Formula  Case  Theory  Remark  Free-surface segregation energy of a solute from a substitutional site in bulk W to the TiN fracture surface (negative if bound) [eV]
Ru at the coincidence interface of W(001) with TiN(001)  one solute atom per 0.80 nm², matched at 8:9 surface cells, rotated by 45°, TiN strained by -0.2% and -0.2%  r²SCAN  not checked against measurements; an idealized interface, with no sites tried inside the TiN  2.11